DFT results

compound	system	theory	remark	peak cross-section of the O K-edge absorption (1st of 2 peaks) [Mb]	peak cross-section of the O K-edge absorption (2nd of 2 peaks) [Mb]
a-InGaZnO4 at a low density of 5.53 g/cm³	O atom (neighbours Ga at 1.85 Å (which has 4 O), Zn at 1.89 Å (4 O), In at 2.10 Å (5 O)), defect-free, melt-quenched sample 3, broadened by 1 eV, energy scale aligned to the experimental peak of ZnO	r²SCAN with half a core hole	not checked against measurements; a learned potential made the glass	0.94	0.94